r2SCAN+rVV10 gives trigonal NiLaI (#164) a rigidity modulus of 14 GPa and an E-modulus of 36 GPa.

r2SCAN predicts that tetragonal Ga3Zr5(111) surface (#140) has an E_vac − EF of 3.88 eV.